Calculations on Zr4Ti3SnO16 (space group Pmm2) with MACE-MPA-0 (machine-learned potential) (remark: doubtful: the cell and its end members may not have kept one structure) yield a mixing enthalpy with respect to Pmma ZrTiO<sub>4</sub> and Pmma ZrSnO<sub>4</sub> of 4.132 meV per atom. With GGA-PBEsol, we obtain for Fe3Co (space group C2/m) a mean density of states in a window of roughly ±0.4 eV centred on E<sub>F</sub> of 0.734 states/eV per atom, a spin polarization around the Fermi energy of 6.41 % and a maximum spin magnetic moment on a single atom of 2.583 μB. Calculations on Fe<sub>3</sub>Pt (space group No. 223) with r2SCAN+rVV10 yield a mean density of states in a window of roughly ±0.4 eV centred on E<sub>F</sub> of 0.498 states/eV per atom, a spin polarization around the Fermi energy of -46.94 % and a maximum spin magnetic moment on a single atom of 3.066 μB. Experimentally, Fe3Pt (ordered fcc, Pm-3m) has an ordered moment of 2.7 μB (for Fe). With r2SCAN+D3(BJ), we obtain for the (11-20) face of MgLuAlO<sub>4</sub> (space group No. 160) (6.7 Å thin film) an E<sub>vac</sub> − E<sub>CBM</sub> of 1.79 eV. Calculations on an aluminum-for-silicon substitution (Al<sub>Si</sub>) in Ni<sub>7</sub>Si (space group No. 225) (sublattice concentration 1/4) with r2SCAN meta-GGA (remark: doubtful) yield a substitutional energy of 0.02 eV. Calculations on a neutral Ti-on-Ta antisite in TiTa2NbMo4 (space group R-3m) (32-atom cell) with rev-vdW-DF2 yield a mean density of states in a window of roughly ±0.4 eV centred on E<sub>F</sub> of 1.057 states/eV per atom. With PET-OMAD-S+D3(BJ) (machine-learned potential), we obtain for La8P8Se7S (space group Pm) a bulk elastic modulus of 54 GPa. With GGA-PBEsol, we obtain for a gallium-for-cobalt substitution (Ga<sub>Co</sub>) in Co<sub>2</sub>Cu<sub>5</sub> (space group No. 166) (25% Ga doping) a mean density of states in a window of roughly ±0.4 eV centred on E<sub>F</sub> of 0.529 states/eV per atom, a spin polarization around the Fermi energy of -36.07 %, a total magnetization of the cell of 4.393 μB and a maximum spin magnetic moment on a single atom of 1.653 μB. With GGA-PBEsol, we obtain for CaFeGe2O6 (space group C2/c) a lowest ω<sub>opt</sub>(Γ) (< 0 if imaginary) of 86.39 cm-1. Calculations on FePt2Ga (space group I4/mmm) with SOGGA yield a mean density of states in a window of roughly ±0.4 eV centred on E<sub>F</sub> of 0.802 states/eV per atom, a spin polarization around the Fermi energy of -68.29 % and a maximum spin magnetic moment on a single atom of 2.926 μB. Calculations on the (110) face of HgGeSe (space group No. 31) (16.6 Å thin film) with HSE12 yield a calculated lowest direct band-gap energy E<sub>dir</sub> of 1.129 eV. With HSE03, we obtain for the (100) face of dinickel silicide (space group No. 129) (15.3 Å thin film) (remark: doubtful: it includes the strain energy of another functional's geometry) an E<sub>surf</sub> of 1.94 J m⁻². With r2SCAN meta-GGA, we obtain for the (010) face of HgZnSe<sub>2</sub> (space group No. 8) (6.2 Å thin film) a calculated lowest direct band-gap energy E<sub>dir</sub> of 1.501 eV. Calculations on the (100) face of AgCuHgSiS<sub>4</sub> (space group No. 82) (5.5 Å thin film) with GGA-PBEsol yield a calculated band-gap energy of 1.17 eV. With MS-B86bl, we obtain for ZrSnTe<sub>4</sub> (space group No. 36) (remark: doubtful: the gap is so narrow that the bands may be inverted) an electron band mass of 0.33 m_0. Calculations on the (110) face of HfCoNiIn (space group No. 216) (6.6 Å thin film) with HSE06 hybrid DFT (remark: doubtful) yield a work function of 4.22 eV.